{"formula": "crystalline CrTi on amorphous ZrO2", "xc": "r2SCAN with HSE06 band edges", "remark": "a learned potential made the glass; doubtful", "hole Schottky barrier [eV]": 4.229}
{"formula": "Ru (10-10) contact on InGaO3 (0001)", "xc": "r2SCAN+rVV10 with HSE06 band edges", "remark": "this method failed a lab check: a barrier's change between two metals on one substrate", "electron Schottky barrier [eV]": 0.08, "hole Schottky barrier [eV]": 3.22}
{"formula": "S substituting for Si at the TiSi(111)/Si(001) interface", "case": "areal density 1.12 × 10¹⁴ cm⁻²", "xc": "r²SCAN", "remark": "a lone dopant may differ; an idealized interface; this method failed its lab check", "E(Si site, 2nd TiSi atomic layer) − E(main interface site) [eV]": 0.00, "site energy when replacing silicon in the interior of TiSi, with the main interface site taken as zero [eV]": 1.12}
{"formula": "interface between crystalline Hf3MoC4 and Al2O3", "xc": "r²SCAN", "remark": "a learned potential made the glass; this method failed its lab check", "effective work function [eV]": 3.920}
{"formula": "HoMg (110)/ScNiBi (110) stack", "xc": "r2SCAN+rVV10", "remark": "this method failed a lab check: work of separation", "work of separation per unit area [J m-2]": 2.11}
{"formula": "Ru (0001) on zircon-structured YVO4 (100)", "xc": "r2SCAN+rVV10", "remark": "this method failed a lab check: a work of adhesion's change between two substrates", "interface separation energy [J m-2]": 1.10, "W_ad (capped at 2γ_metal) [J m-2]": 1.10, "wetting angle [deg]": 131}
{"formula": "CaF2 (111)/Ag (111) stack", "xc": "r2SCAN+rVV10", "remark": "this method missed its lab check", "static dielectric constant κ of the film's parent bulk crystal perpendicular to the interface": 7.05, "bulk ε_∞ of the film material along the surface normal": 2.20}
{"formula": "Pd(001) on CaZrO3(001) (orthorhombic perovskite structure)", "xc": "r2SCAN+rVV10", "interfacial separation [Å]": 1.92}
{"formula": "TaNi3/GaSb (110) contact", "xc": "r2SCAN with HSE06 band edges", "remark": "this method failed its lab check", "electron Schottky barrier [eV]": 0.26, "hole Schottky barrier [eV]": 0.28}
{"formula": "SrBi2Ta2O9 (100)/Ge (100) stack", "xc": "r2SCAN+rVV10", "work of separation per unit area [J m-2]": 1.31, "minimum interfacial distance [Å]": 1.84, "interfacial dipole [eV]": 0.89}
{"formula": "Sb2AsS2 (20-1)/ZnSe (110) stack", "xc": "r2SCAN+rVV10", "work of separation per unit area [J m-2]": 0.28, "minimum interfacial distance [Å]": 3.30, "interfacial dipole [eV]": 0.15}
{"formula": "amorphous SiO2/largely crystalline HfO2 with a layer of Zr-Pb oxide containing 75% Zr and 25% Pb", "xc": "r2SCAN with HSE06's opening", "remark": "a learned potential made the glass", "calculated slab band gap [eV]": 4.810}
{"formula": "P41212 SiO2(101) on R-3m Ba3As2O8(0001)", "xc": "r2SCAN+rVV10 with HSE06 band edges", "ΔE_v (film relative to the substrate) [eV]": -2.07, "ΔE_c (film relative to the substrate) [eV]": -0.79}
{"formula": "KSb0.75Nb0.25O3/PbTi0.5Sn0.5O3, coherently strained to (001)-oriented SrTiO3", "xc": "a dielectric-dependent hybrid+SOC", "remark": "this method failed a lab check: barrier for electrons", "ΔE_c (second layer relative to the first layer) [eV]": 0.925}
{"formula": "Ba(110) on BaF2(111) (fluorite structure)", "xc": "r2SCAN+rVV10", "interfacial separation [Å]": 2.59}
{"formula": "P-3m1 Sb2Te(0001) on Im-3m Ra(110)", "xc": "r2SCAN+rVV10", "minimum interfacial distance [Å]": 3.38, "junction contact potential [eV]": 1.92}
{"formula": "Ge2ON2 (110) deposited on BiGaO3 (001)", "xc": "r2SCAN+rVV10 with HSE06 band edges", "ΔE_v (film relative to the substrate) [eV]": -0.19, "ΔE_c (film relative to the substrate) [eV]": 1.32}
{"formula": "RbDyO2 (0001)/SrS2 (112) stack", "xc": "r2SCAN+rVV10", "work of separation per unit area [J m-2]": 0.27, "minimum interfacial distance [Å]": 3.32, "interfacial dipole [eV]": -0.96}
{"formula": "ZrC/AlN (0001) contact", "xc": "r²SCAN", "areal energy density of the interface [J m-2]": 1.74}
{"formula": "RuAl (111)/NiTiO3 (0001) stack", "xc": "r2SCAN+rVV10", "minimum interfacial distance [Å]": 2.03, "interfacial dipole [eV]": 0.57}
{"formula": "SiGe (110) deposited on YScO3 (100)", "xc": "r2SCAN+rVV10 with HSE06 band edges", "ΔE_v (film relative to the substrate) [eV]": 3.84, "ΔE_c (film relative to the substrate) [eV]": -1.45}
{"formula": "F-43m AlSb(110) on F-43m InAs(110)", "xc": "HSE", "remark": "this method missed its lab check", "ΔE_c (film relative to the substrate) [eV]": 1.56, "observed": "the interface of AlSb with InAs: conduction band offset 1.35 eV (in size)"}
{"formula": "rhombohedral MoS2 (0001) deposited on ScVO4 (101)", "xc": "r2SCAN+rVV10 with HSE06 band edges", "ΔE_v (film relative to the substrate) [eV]": 1.58, "ΔE_c (film relative to the substrate) [eV]": -1.15}
{"formula": "Ti/AlGaSb2 (001) contact", "xc": "r²SCAN", "areal energy density of the interface [J m-2]": -0.03}
{"formula": "CaGe2 on F-terminated diamond(110)", "xc": "r2SCAN with HSE06 band edges", "remark": "this method failed its lab check", "electron Schottky barrier [eV]": 2.36, "hole Schottky barrier [eV]": 2.94}
{"formula": "Cr2AlC (10-10)/RuO2 (100) stack", "xc": "r2SCAN+rVV10", "work of separation per unit area [J m-2]": 2.60, "minimum interfacial distance [Å]": 1.74, "junction contact potential [eV]": -1.37}
{"formula": "amorphous Si0.6Hf0.4O2 on monolayer WS2", "xc": "r²SCAN", "remark": "a learned potential made the glass; this method failed its lab check", "gate dielectric density [g/cc]": 4.301, "high-frequency dielectric constant of the insulator": 2.578}
{"formula": "Rh2Si/Si (111) contact, with Al segregated at the interface", "xc": "r²SCAN", "areal energy density of the interface [J m-2]": -0.25}
{"formula": "PdSi on Si(111), with segregated B", "xc": "r2SCAN with HSE06 band edges", "remark": "this method failed its lab check", "electron Schottky barrier [eV]": 0.96, "hole Schottky barrier [eV]": 0.16}
{"formula": "Mg substituting for Al, Ga or In at the In0.5Al0.5As/In0.5Ga0.5As(001) interface", "case": "areal density 1.44 × 10¹⁴ cm⁻²", "xc": "r²SCAN", "interface segregation energy with respect to a bulk-like site in In0.5Ga0.5As [eV]": 0.03, "interface segregation energy with respect to a bulk-like site in In0.5Al0.5As [eV]": -0.11, "energy change on moving the impurity from the interior of In0.5Ga0.5As to the interior of In0.5Al0.5As [eV]": 0.14}
{"formula": "AgAlS2 (110) deposited on AgGaS2 (110), fit 3", "xc": "r2SCAN+rVV10 with HSE06 band edges", "remark": "this method missed its lab check", "ΔE_v (film relative to the substrate) [eV]": -0.35, "ΔE_c (film relative to the substrate) [eV]": 0.57}
{"formula": "Hg0.6875Zn0.25Cd0.0625Se/Cd0.6875Zn0.3125Se, coherently strained to (110)-oriented ZnTe", "xc": "HSE06+SOC", "ΔE_c (second layer relative to the first layer) [eV]": 0.788, "ΔE_v (first layer relative to the second layer) [eV]": 0.329, "calculated band gap of the first layer [eV]": 0.307, "calculated band gap of the second layer [eV]": 1.423}